Simulation summary

When Ti at the Σ9 (114)[1-10] symmetric tilt grain boundary in bcc W (one solute atom per 0.85 nm²) is calculated with DFT-PBEsol (remark: the same calculation in r2SCAN missed its lab check), the segregation energy from a substitutional site in bulk W (negative if bound) (most stable site) is -0.37 eV.